Calculations on L12 NiAu3 [Pm-3m] with PBEsol yield a bulk modulus of 184 GPa. With PBE, we obtain for Co3PdNi2 [P3m1] a formation energy of 0.07 eV/atom. Experimentally, La2O3 (C-form, Ia-3) has an optical gap of 5.6 eV (film, onset of strong absorption, UV absorption edge). With GW (G0W0@PBE), we obtain for hexagonal La2O3 [P-3m1] (+3% biaxial strain in the (0001) plane) a calculated smallest direct gap of 5.219 eV. In the lab, unstrained Ga1 Ge1 Li1 (P63mc) shows a = 4.175, c = 6.783 Å (X-ray diffraction). In the lab, unstrained Ga1 Ge1 Li1 (hexagonal, P63mc) shows a density of 4.84 g/cm³ (from lattice constants). Calculations on Ga1 Ge1 Li1 [P63mc, no. 186] ((0001) in-plane biaxial strain of -2%) with PBEsol yield a lattice constant a of 4.112 Å, a lattice constant c of 6.827 Å, a density of 4.960 g/cm³, a mean distance to the nearest neighbour of 2.566 Å, a shortest distance from Ga to its first shell of neighbours of 2.503 Å and a longest distance from Ga to its first shell of neighbours of 2.733 Å.